Calculated properties

Calculations on a sheet of GeP (P-3m1) (1 layer) with rev-vdW-DF2 yield a mean nearest-neighbour distance of 2.358 Å, a geometric thickness (center to center of the outermost atoms) of 4.602 Å and a unit-cell parameter a of 3.642 Å. Calculations on the (001) surface of SrAuP (P213) (13.1 Å film) with HSE06 yield a mean nearest-neighbour distance of 2.601 Å, a vertical distance between the film's topmost and bottommost nuclei of 12.59 Å and a minimum atomic pair distance r_min of 2.330 Å. Calculations on the (001) surface of MgAu6Zn5 (Immm) (6.6 Å film) with r2SCAN yield a mean nearest-neighbour distance of 2.722 Å, a vertical distance between the film's topmost and bottommost nuclei of 4.705 Å and a minimum atomic pair distance r_min of 2.691 Å. With r2SCAN, we obtain for the (001) intermetallic ZrPtGa2 surface (Pnma, no. 62) (14.8 Å slab) a mean nearest-neighbour distance of 2.617 Å, a vertical distance between the film's topmost and bottommost nuclei of 13.69 Å and a minimum atomic pair distance r_min of 2.524 Å. With HSE06, we obtain for the (11-20) delafossite ScAgO2 surface (9.6 Å slab) a mean nearest-neighbour distance of 2.031 Å, a vertical distance between the film's topmost and bottommost nuclei of 7.987 Å and a minimum atomic pair distance r_min of 1.977 Å. With PBEsol, we obtain for a (11-20) film of Zr2InN (about 10 Å thick (on the ordered crystal's own axes), with Ga for the outermost In) a mean nearest-neighbour distance of 2.379 Å, a geometric thickness (center to center of the outermost atoms) of 7.970 Å and a nearest-neighbour separation between a substitutional atom and the host film of 2.930 Å. With HSE06, we obtain for the (010) surface plane of cadmium mercury sulfide Cd2HgS3 (Cmc2_1, no. 36) (3.6 Å slab) a mean nearest-neighbour distance of 2.461 Å, a vertical distance between the film's topmost and bottommost nuclei of 1.732 Å and a minimum atomic pair distance r_min of 2.460 Å. With r2SCAN, we obtain for the (010) Y3RhPd2InSn2 surface (Amm2, no. 38) (13.3 Å slab) a mean nearest-neighbour distance of 2.824 Å, a vertical distance between the film's topmost and bottommost nuclei of 11.56 Å and a minimum atomic pair distance r_min of 2.706 Å. With PBEsol, we obtain for the (11-20) intermetallic RuNi surface (P3m1, no. 156) (6.6 Å slab) a mean nearest-neighbour distance of 2.433 Å, a vertical distance between the film's topmost and bottommost nuclei of 5.157 Å and a minimum atomic pair distance r_min of 2.363 Å. Calculations on the (11-20) Ga4AlN2As3 surface (R3m, no. 160) (7.3 Å slab) with PBEsol yield a mean nearest-neighbour distance of 2.142 Å, a vertical distance between the film's topmost and bottommost nuclei of 7.010 Å and a minimum atomic pair distance r_min of 1.840 Å. Calculations on a (10-10) film of Y3PtIn3Sn2 (about 13 Å thick (on the ordered crystal's own axes), with Si for the outermost Sn) with PBEsol yield a mean nearest-neighbour distance of 2.837 Å, a geometric thickness (center to center of the outermost atoms) of 11.09 Å and a nearest-neighbour separation between a substitutional atom and the host film of 2.699 Å. Calculations on a film with its surfaces parallel to the (001) planes of cesium silver chloride CsAgCl2 (≈11 Å thick, Ag → Cu substitution at the outermost Ag sites) with PBEsol yield a mean nearest-neighbour distance of 2.637 Å, a geometric thickness (center to center of the outermost atoms) of 8.198 Å and a nearest-neighbour separation between a substitutional atom and the host film of 2.236 Å. With PBEsol, we obtain for the (110) intermetallic AuAgIn surface (I4mm, no. 107) (4.5 Å slab) a mean nearest-neighbour distance of 2.788 Å, a vertical distance between the film's topmost and bottommost nuclei of 2.706 Å and a minimum atomic pair distance r_min of 2.770 Å. With r2SCAN+D3(BJ), we obtain for a sheet of HfZrTaSe6 (R3) (2 layers) a mean nearest-neighbour distance of 2.620 Å, a geometric thickness (center to center of the outermost atoms) of 9.416 Å and an average interlayer distance d of 6.226 Å. With HSE06, we obtain for the (010) surface of Ca2CdBi2 (Cmc21) (17.5 Å film) a mean nearest-neighbour distance of 3.052 Å, a vertical distance between the film's topmost and bottommost nuclei of 15.57 Å and a minimum atomic pair distance r_min of 2.902 Å. Calculations on the (110) intermetallic Co2GaAl surface (Fm-3m, no. 225) (4.0 Å slab) with PBEsol yield a mean nearest-neighbour distance of 2.457 Å, a vertical distance between the film's topmost and bottommost nuclei of 2.468 Å and a minimum atomic pair distance r_min of 2.455 Å.